Calculated properties

Q: What does HSE06 give for BaCaRuGaO6 (F-43m) (remark: not the ground state)?
A: The formation energy from the elements is -2.02 eV atom⁻¹.

Task: estimate the MACE-MPA-0+D3(BJ) (machine-learned potential) result for Li2ZrBr6 (P-31m).
Answer: formation energy from the elements -1.77 eV atom⁻¹

Task: estimate the PBEsol result for L12 PuPd3 (Pm-3m) (remark: not the ground state; doubtful).
Answer: formation energy from the elements -0.63 eV atom⁻¹

Q: What does HSE06 give for Rb3OsS4 (I4/mmm) (remark: doubtful: it includes the strain energy of another functional's geometry)?
A: The formation energy from the elements is -0.53 eV atom⁻¹.

Task: estimate the PBEsol result for Pb2HfO4 (I4/mmm).
Answer: formation energy from the elements -2.13 eV atom⁻¹

Task: estimate the r2SCAN-L result for Sc4InC2Pb (P-6m2).
Answer: formation energy from the elements -0.70 eV atom⁻¹

Q: What does SCAN give for CTAS (Ca3Al3Si2TaO14) (remark: doubtful: it includes the strain energy of another functional's geometry)?
A: The formation energy from the elements is -3.37 eV atom⁻¹.

Task: estimate the HSE06 result for Sn3Cd2S5 (R3m) (remark: doubtful: it includes the strain energy of another functional's geometry).
Answer: formation energy from the elements -0.46 eV atom⁻¹

Q: What does PET-OMat-S (machine-learned potential) give for AgMn2GaSe4 (I-42m) (remark: not the ground state)?
A: The formation energy from the elements is -0.44 eV atom⁻¹.

Q: What does HSE06 give for Mn4PtPd2Ni3 (P4mm) (remark: doubtful: it relaxed to a cell whose proportions differ from the given one's by over 8%)?
A: The formation energy from the elements is -0.45 eV atom⁻¹.

Task: estimate the r2SCAN result for In2SnGeGa2Se6 (Amm2).
Answer: formation energy from the elements -0.38 eV atom⁻¹

Q: What does PET-OMat-S (machine-learned potential) give for Lu2Ir5B4 (Fmmm)?
A: The formation energy from the elements is -0.72 eV atom⁻¹.

Q: What does r2SCAN+rVV10 give for Ru2RhNi2Pt5 (R-3m) (remark: doubtful: it includes the strain energy of another functional's geometry)?
A: The formation energy from the elements is 0.22 eV atom⁻¹.

Task: estimate the rVV10 result for C11H15AgCl2N2O2 (P1) (remark: doubtful: the cell isn't fully relaxed).
Answer: formation energy from the elements -0.26 eV atom⁻¹

Q: What does LDA give for ordered Sn0.25Ge0.75Se0.5Te0.5 (R3m) (remark: doubtful: it includes the strain energy of another functional's geometry)?
A: The formation energy from the elements is -0.22 eV atom⁻¹.

Task: estimate the PET-OMAD-S (machine-learned potential) result for Sc4CSeS2 (Imma) (ordered Imma structure with 46% unlike-atom pairs).
Answer: formation energy from the elements -1.64 eV atom⁻¹

Q: What does PET-OMAD-S (machine-learned potential) give for ordered Sn0.5Ge0.5Te (R-3m)?
A: The formation energy from the elements is -0.19 eV atom⁻¹.

Task: estimate the HSE06 result for α-V3S (remark: doubtful: it includes the strain energy of another functional's geometry).
Answer: formation energy from the elements -0.66 eV atom⁻¹

Q: What does LDA give for Nb2MoRu (P4/mmm) (remark: doubtful: it includes the strain energy of another functional's geometry)?
A: The formation energy from the elements is -0.19 eV atom⁻¹.

Q: What does HSE06 give for RbKZnS (F-43m)?
A: The formation energy from the elements is -0.49 eV atom⁻¹.

Q: What does PBEsol give for Ru6Ga5P (Immm)?
A: The formation energy from the elements is -0.37 eV atom⁻¹.

Q: What does AM05 give for CaSiN2 (P4/nmm) (remark: doubtful: it includes the strain energy of another functional's geometry)?
A: The formation energy from the elements is -1.23 eV atom⁻¹.

Task: estimate the PBEsol result for TiCo2Si6 (P-3m1).
Answer: formation energy from the elements -0.51 eV atom⁻¹

Task: estimate the TM result for MgZn5SiO8 (Immm) (remark: doubtful: it includes the strain energy of another functional's geometry).
Answer: formation energy from the elements -1.87 eV atom⁻¹

Task: estimate the PET-OMAD-S (machine-learned potential) result for MgZrPd2 (P6_3/mmc).
Answer: formation energy from the elements -0.67 eV atom⁻¹

Task: estimate the PBEsol result for Ni6RhCo (P4/mmm).
Answer: formation energy from the elements 0.03 eV atom⁻¹

Task: estimate the LDA result for HfSnSi2O8 (I-4m2) (remark: doubtful: it includes the strain energy of another functional's geometry).
Answer: formation energy from the elements -2.98 eV atom⁻¹

Q: What does r2SCAN-L give for KYIn2I6 (R3) (remark: doubtful: it includes the strain energy of another functional's geometry)?
A: The formation energy from the elements is -1.30 eV atom⁻¹.

Task: estimate the r2SCAN result for CsPF4 (C2).
Answer: formation energy from the elements -2.68 eV atom⁻¹

Q: What does HSE06 give for ScHfSn (P4/nmm) (remark: doubtful: it includes the strain energy of another functional's geometry)?
A: The formation energy from the elements is -0.57 eV atom⁻¹.

Q: What does PBEsol give for Co3GeO4 (I-42m)?
A: The formation energy from the elements is -0.72 eV atom⁻¹.

Q: What does HSE06 give for SrMg2P2O8 (P-3)?
A: The formation energy from the elements is -2.90 eV atom⁻¹.